r²SCAN+rVV10 predicts that MoSeTe (R3m, No. 160) (+6.75% shear strain between [1-100] and [11-20]) has an E_strain of 18.88 meV/atom and a shear stress component of 3.834 GPa.

GGA-PBE gives ordered MgGe₀.₅Si₀.₅O₃ (R3, No. 146) (+1.5% shear strain between [11-20] and [0001]) an E_strain of 0.571 meV/atom and a shear stress component of 1.276 GPa.

rev-vdW-DF2 gives ZnPbO₂ (P4mm, No. 99) (-3% uniaxial strain along [100]) an E_strain of 0.404 meV/atom and a uniaxial stress (+ tensile, − compressive) of -0.325 GPa.

PET-MAD-S 1.6 (machine-learned potential) predicts that W3AlMo2N6 (Cm) (+1.5% shear strain between [001] and [010]) has an E_strain of 1.328 meV/atom and a shear stress component of 2.867 GPa.

SevenNet-0 (machine-learned potential) predicts that LuF₃ (P3̄m1, No. 164) (-3.6% uniaxial strain along [0001]) has an E_strain of 19.05 meV/atom and a uniaxial stress (+ tensile, − compressive) of -13.07 GPa.

rigid-ion Morse (force field) predicts that rutile SnO2 (P42/mnm) (+2% uniaxial strain along [100], other dimensions held) has an E_strain of 4.395 meV/atom and a uniaxial stress (+ tensile, − compressive) of 5.809 GPa.

PET-MAD-S 1.6 (machine-learned potential) gives ordered Sr₀.₅Ba₀.₅ZrO₃ (P4/mmm, No. 123) (+4.5% shear strain between [001] and [100]) an E_strain of 7.214 meV/atom and a shear stress component of 3.550 GPa.

GGA-PBEsol predicts that ordered Sn₀.₂₅Ge₀.₇₅Te (Cm, No. 8) (-1.5% biaxial strain in the (001) plane, other dimensions held) has an E_strain of 4.142 meV/atom and a mean in-plane normal stress in the tension-positive convention of -1.604 GPa.